Crystal, System, Functional, Maximum attractive force on the departing Ti atom [eV/Å], Upward displacement of the Ti atom at maximum force [Å], Trajectory angle to the surface normal upon detachment of the titanium [deg], in-plane kinetic energy of Ti on leaving the surface [eV], Slab kinetic energy as the Ti atom clears the surface [eV], Maximum slab-atom displacement d_max as the Ti clears the surface [Å]
"initially bare TiN(100), then modified (N replaced by 2 O: 8.4 per nm²)", "recoil ejection of Ti from the surface, kick along the outward normal to the Ti atom, which has 4 Ti-O bonds to the surface and lies 0.61 Å below the highest atom, 0.71 nm² cell at 0 K, one trajectory after a recoil of 15.6 eV", r2SCAN molecular dynamics, 5.43, 2.05, 17, 0.07, 2.28, 1.80